Computed values

Formula  Case  Theory  Remark  Result
clean rutile TiO₂(110) surface  surface O atom (bonded to 3 Ti, and to Mo of the adsorbate; 1.3 Å below the adsorbate-free surface's top heavy atom) beside the adsorbed product of the step MoO2Cl2 → MoO2Cl* + Cl*, coverage 0.87 per nm²  r2SCAN ΔSCF on r2SCAN+rVV10 geometries  its lab check passed, but had no case like this; the product may have lower forms  O 1s binding energy (referenced to the vacuum level of the adsorbate-free surface, calibrated to one measured line) 536.06 eV; O 1s binding energy shift relative to the substrate peak 0.01 eV; initial-state part of BE(O 1s) − BE(substrate O 1s) -0.12 eV; final-state term of ΔEB(O 1s) relative to the substrate peak 0.13 eV
bare C54-phase TiSi₂(001)  O atom (in O4Ru; bonded to Ru, and to Si and Ti of the surface; one of 4 alike) of reacted RuO4 (split into O3Ru (on Si and Ti) and O (on Si and Ti)), coverage 0.64 per nm²  r2SCAN ΔSCF on r2SCAN+rVV10 geometries  its lab check passed, but had no case like this; the thin slab distorts; the surface is metastable, as it has a lower form; other products may be lower  BE(O 1s) relative to the Fermi edge with single-line experimental calibration 530.46 eV
clean m-HfO₂(-111)  O atom (in ClMoO2; bonded to Mo, and to Hf of the surface; O-Mo 1.72 Å, O-surface Hf 2.29 Å) of the adsorbed product of the step MoO2Cl2 → MoO2Cl* + Cl*, coverage 0.76 per nm²  r2SCAN ΔSCF on r2SCAN+rVV10 geometries  its lab check passed, but had no case like this; the product may have lower forms  O 1s binding energy (referenced to the vacuum level of the adsorbate-free surface, calibrated to one measured line) 536.96 eV; O 1s binding energy shift relative to the substrate peak 1.48 eV; initial-state part of BE(O 1s) − BE(substrate O 1s) 1.72 eV; final-state term of ΔEB(O 1s) relative to the substrate peak -0.24 eV
α-cristobalite SiO₂(101) with 4.9 Q³ silanols/nm²  O atom (in a molecule with no bond to the surface; bonded to C; accepting 2 H bonds from O) of intact adsorbed acetylacetone (enol), coverage 0.61 per nm²  HSE06 ΔSCF on r2SCAN+rVV10 geometries  its lab check passed, but had no case like this  O 1s binding energy (referenced to the vacuum level of the adsorbate-free surface, calibrated to one measured line) 537.79 eV; O 1s binding energy shift relative to the substrate peak -0.16 eV
amorphous Al2O3 with 7.2 OH per nm²  surface O atom (bonded to H and 2 Al; donating an H bond to O; 2.6 Å below the adsorbate-free surface's top heavy atom) beside intact adsorbed ZrCl4, coverage 0.90 per nm²  r2SCAN ΔSCF on r2SCAN+rVV10 geometries  its lab check passed, but had no case like this; one small patch, and a learned potential made the glass; the surface is metastable, as it has a lower form; a bond of the surface opens  O 1s binding energy (referenced to the vacuum level of the adsorbate-free surface, calibrated to one measured line) 537.88 eV; O 1s binding energy shift relative to the substrate peak 1.85 eV; initial-state part of BE(O 1s) − BE(substrate O 1s) 1.26 eV; final-state term of ΔEB(O 1s) relative to the substrate peak 0.59 eV
clean (110) surface of InP  O atom (bonded to H and C, and to In of the surface) of intact adsorbed MeOH, coverage 0.68 per nm²  HSE06 ΔSCF on r2SCAN+rVV10 geometries  its lab check passed, but had no case like this  O 1s binding energy (referenced to the vacuum level of the adsorbate-free surface, calibrated to one measured line) 538.28 eV
TiN(111)/orthorhombic Hf₀.₅Zr₀.₅O₂/TiN(111) stack with 5.6 additional O atoms per nm²  O atom (bonded to 1 B at 1.49 Å, 3 Hf at 2.17 to 2.27 Å and 1 Zr at 2.65 Å; bonded to the added B; 2.6 Å into the orthorhombic Hf0.5Zr0.5O2 from the electrode's outer plane that the polarization points towards) at interstitial B (1.6 Å into the orthorhombic Hf0.5Zr0.5O2 from the electrode's outer plane that the polarization points towards) in a stack  r2SCAN ΔSCF  atoms' shifts narrowly missed their lab check; one small model of the interface; the oxide has a head-to-head domain wall; includes a wider rearrangement of the stack; atoms move off their sites; the oxide's binding energies are probably too high  O 1s XPS peak position in binding energy (EF = 0, calibrated to one measured peak) 532.11 eV
pristine copper (111) substrate  O atom (in MoO2; bonded to Mo) of the adsorbed product of the step MoO2Cl* → MoO2* + Cl* (earlier: MoO2Cl2 dissociates at its bond to Cl), coverage 1.14 per nm²  r2SCAN ΔSCF on r2SCAN+rVV10 geometries  its lab check passed, but had no case like this; the product may have lower forms  BE(O 1s) relative to the Fermi edge with single-line experimental calibration 529.12 eV
bare W(110)  O atom (bonded to C and Hf, and to W of the surface; one of 3 alike) of intact adsorbed Hf(OMe)4, coverage 0.88 per nm²  PBEsol ΔSCF on r2SCAN+rVV10 geometries  its lab check passed, but had no case like this  BE(O 1s) relative to the Fermi edge with single-line experimental calibration 531.85 eV
bare NiAl(110)  O atom (bonded to C; O-C 1.16 Å; one of 2 alike) of intact adsorbed Ni(CO)4, coverage 1.08 per nm²  RPBE ΔSCF on r2SCAN+rVV10 geometries  its lab check passed, but had no case like this; partly dissociated, with a bond stretched by over 18%; at best metastable, as a reacted form is lower  BE(O 1s) relative to the Fermi edge with single-line experimental calibration 531.67 eV
clean (100) surface of TiN  O atom (bonded to N, and to Ti of the surface) of intact adsorbed NO, coverage 0.86 per nm²  r2SCAN ΔSCF on r2SCAN+rVV10 geometries  its lab check passed, but had no case like this  BE(O 1s) relative to the Fermi edge with single-line experimental calibration 531.29 eV
hydroxylated m-ZrO₂(-111) at a bridging OH coverage of 4.5 nm⁻²  O atom (in CH3O3S; bonded to S, and to Zr of the surface; one of 3 alike) of the adsorbed product of the step OH* + MeSO3H → O3SMe* + H2O, coverage 0.75 per nm²  PBEsol ΔSCF on r2SCAN+rVV10 geometries  its lab check passed, but had no case like this; the product may have lower forms  O 1s binding energy (referenced to the vacuum level of the adsorbate-free surface, calibrated to one measured line) 537.14 eV; O 1s binding energy shift relative to the substrate peak 2.31 eV